Computed values

Q: What does r2SCAN give for the (112) facet of YTiRuSi2 (I-4m2) (Si-terminated, with YTiRu beneath)?
A: The mean of the two principal surface stresses (tension positive) is 1.8 N/m.

Q: What does r2SCAN give for the (100) facet of Sr2Fe3O3Se2 (Pbam) (O-terminated, with Fe and SrSe beneath)?
A: The energy of filled surface states above the top of the valence band is 0.14 eV and the mean of the two principal surface stresses (tension positive) is 1.1 N/m.

Q: What does r2SCAN+U give for a neutral O vacancy (V_O) in gillespite I (BaFeSi4O10) (at (0.53, 0.47, 0.25), Wyckoff 8f, μ_O at the O-rich limit)?
A: The formation energy is 5.58 eV.

Task: estimate the r2SCAN with HSE06 band edges result for a Na vacancy (V_Na) in NaErO2 (C2/c) (reduced coordinates (0, 0.06, 0.25), position 4e) (remark: further charges may be stable).
Answer: full width at half maximum of the emission band at 300 K for electron capture at charge 0 0.62 eV

Task: estimate the HSE06 result for Al on Mg's site in MgSn2O5 (Cmcm).
Answer: (+1/0) defect level above the top of the valence band 3.55 eV and (+1/0) defect level below the bottom of the conduction band 0.05 eV

Q: What does r2SCAN+rVV10 give for VOF3 (Pc)?
A: The theoretical monolayer band gap is 3.68 eV and the theoretical minimum vertical band gap of the free-standing layer is 3.69 eV.

Task: estimate the r2SCAN result for the (110) facet of Sr4Ir6O19 (I23) (terminated by SrO (out of SrO2), with IrO2 beneath and, on the other side, terminated by O (out of SrO2), with Ir beneath).
Answer: mean specific surface energy 1.20 J/m^2 and mean tensile surface stress τ (in-plane average) 0.1 N/m

Q: What does HSE06 give for an interstitial H atom (H_i) in ZnSc2S4 (Fd-3m)?
A: The (+1/0) defect level above the top of the valence band is 1.55 eV and the (+1/0) defect level below the bottom of the conduction band is 0.02 eV.